Ni₃PdAl₄ (space group P4/mmm) by r²SCAN => DOS at EF 0.37 per eV per atom
AgAl₅ (space group Pmmm) by r²SCAN => DOS at EF 0.36 per eV per atom
Nb2InC (space group R-3m) by r²SCAN => DOS at EF 0.45 per eV per atom
Sc₃GaO (space group C2/m) by r²SCAN => DOS at EF 0.50 per eV per atom
NiPdAuIn (space group F4̄3m) by r²SCAN => DOS at EF 0.47 per eV per atom
Ti2FeNi (space group P4/mmm) by r²SCAN => DOS at EF 0.87 per eV per atom
Sc₅PdCu₄ (space group P4/mmm) by r²SCAN => DOS at EF 0.62 per eV per atom
ScHf₂Zr₃ (space group P6̄2m) by r²SCAN => DOS at EF 0.68 per eV per atom
Cs3LiU2Te6 (space group C2/m) by r2SCAN+rVV10 => DOS at EF 0.21 per eV per atom
La₃SbN (space group P4/mbm) by r2SCAN+rVV10 => DOS at EF 0.66 per eV per atom
Ca₃PdAg₂ (space group P4/mmm) by r²SCAN => DOS at EF 0.57 per eV per atom
Sc₂GaSi (space group P2₁/m) by r²SCAN => DOS at EF 0.61 per eV per atom
Ca₂IrSb₂ (space group C2/m) by r2SCAN+rVV10 => DOS at EF 0.45 per eV per atom
SrLaMg₂Rh (space group P4/mmm) by r²SCAN => DOS at EF 0.61 per eV per atom
HfTa₂Ir₉ (space group P4/mmm) by r²SCAN => DOS at EF 0.40 per eV per atom
Pd₄Ag₂Au₃ (space group C2/m) by r²SCAN => DOS at EF 0.41 per eV per atom